compound  symmetry  functional  result
ScCo₃Ge₂  P6/mmm  DFT-r2SCAN  shortest Co–Ge distance 2.35 Å; shortest Sc–Ge distance 2.93 Å
Li₂BeGeSe₄  I4̄  r2SCAN shifted to the HSE06 gap  ordinary refractive index at 589 nm 2.48; refractive index at 589 nm for light polarized along c 2.53
RbSb₄F₁₃  I4/m  r2SCAN+rVV10  F 2p PDOS per atom integrated over occupied states 5.6; fluorine 2p band centre (filled states only, valence band top at zero) -2.75 eV
BiGaSbO₆  P3̄1c  DFT-r2SCAN  formation enthalpy -1.5 eV per atom
Sc₆Mg₂Fe  Amm2  DFT-r2SCAN  Sc 3d PDOS per atom integrated over occupied states 1.9; mean energy of the filled scandium 3d states measured from the Fermi level -1.00 eV; Fe 3d PDOS per atom integrated over occupied states 6.9; mean energy of the filled iron 3d states measured from the Fermi level -1.91 eV
Na₄FeCl₆F  F4̄3m  DFT-HSE06  computed direct gap E_g^dir 3.22 eV
Y2Pt4ZnGe3  P-4m2  DFT-r2SCAN  volume-specific absorption cross-section σ_abs/V of a small sphere in H₂O (400–700 nm) 22 μm²/μm³; volume-specific absorption cross-section σ_abs/V of a small sphere in H₂O (700–1350 nm) 7.1 μm²/μm³
ScNiAs  P6₃mc  DFT-r2SCAN  mean atoms-in-molecules (AIM) charge on Sc 1.56 e; mean atoms-in-molecules (AIM) charge on Ni -0.44 e; mean atoms-in-molecules (AIM) charge on As -1.12 e
NbPt₆Al  P4/mmm  DFT-r2SCAN  average QTAIM atomic volume of Nb 11.4 Å^3; average QTAIM atomic volume of Pt 17.5 Å^3; average QTAIM atomic volume of Al 5.7 Å^3
Cs3(SeO4)F  I4/mcm  r2SCAN shifted to the HSE06 gap  refractive index extrapolated to infinite wavelength 1.62; electronic part of the relative permittivity (ε_el) 2.63; index of refraction at 589 nm 1.64; optical anisotropy Δn in the long-wavelength limit 0.006; birefringence Δn at 589 nm 0.006; Abbe value 61
Rb₆MgBr₈  Fm3̄m  r2SCAN+rVV10  average QTAIM atomic volume of Rb 28.9 Å^3; average QTAIM atomic volume of Mg 6.3 Å^3; average QTAIM atomic volume of Br 44.3 Å^3
KTm₂Cu₃Se₅  Cmcm  DFT-r2SCAN  formation enthalpy -1.3 eV per atom
Fe10O11F9  Pm  r2SCAN+U  opposite-spin valence band edge below the VBM 0.05 eV; absolute difference between majority- and minority-spin CBM energies 1.37 eV
Zr₃Ir₄  R3̄  DFT-r2SCAN  maximum ρλ over the transport axes 19.3 ×10⁻¹⁶ Ω m²
AgCuAl₂Se₄  I4̄2m  DFT-r2SCAN  pressure coefficient of the band gap dE_g/dP 63.4 meV/GPa; computed dE_g/d ln V -4.21 eV; computed slope of the minimum direct gap vs. ln(V/V_0) -4.21 eV; bulk modulus of elasticity 66.4 GPa
CaSbF₅  C2/c  DFT-HSE06  computed electronic band gap 5.8 eV